Computed values

When Ti3Sc2B10 (#191) is calculated with DFT-r2SCAN, the energy relative to competing phases is 1 meV/atom and the density of states at the Fermi energy is 0.23 per eV per atom. We ran DFT-r2SCAN on NiSc4N3 (P4mm) and found that its energy relative to competing phases is 48 meV/atom and its density of states at the Fermi energy is 0.19 per eV per atom. We ran DFT-r2SCAN on Sn2ZrO6 (#58) and found that its energy relative to competing phases is 27 meV/atom. We ran DFT-r2SCAN on ScV2MoC3H (#160) and found that its energy relative to competing phases is 71 meV/atom and its density of states at the Fermi energy is 0.41 per eV per atom. When CdAu6Y2 (#139) is calculated with DFT-r2SCAN, the energy relative to competing phases is 44 meV/atom and the density of states at the Fermi energy is 0.33 per eV per atom. We ran DFT-r2SCAN on MgMnV(BO3)2 (Pnn2) and found that its energy relative to competing phases is 50 meV/atom. When Nb8Ca7O24 (#6) is calculated with DFT-r2SCAN, the energy relative to competing phases is 46 meV/atom and the density of states at the Fermi energy is 0.29 per eV per atom. We ran r2SCAN+rVV10 on AuIr9Zr8Sc2Sb10 (#8) and found that its energy relative to competing phases is 12 meV/atom.